Computed values

Within r2SCAN-L, orthorhombic Cs2RbI3 (space group Immm) is found to have a hole eff. mass (directional harmonic avg.) of 1.461 m_0.
monoclinic SnSi2GeSe8 (space group C2) was studied in BEEF-vdW (remark: doubtful), where its hole eff. mass (directional harmonic avg.) equals 0.666 m_0.
tetragonal Ba2TeH2 (space group I4/mmm) was studied in vdW-DF3-opt2 (remark: doubtful), where its hole eff. mass (directional harmonic avg.) equals 0.802 m_0.
Within HISS, half-Heusler NbCoGe (remark: doubtful) is found to have a hole eff. mass (directional harmonic avg.) of 0.632 m_0.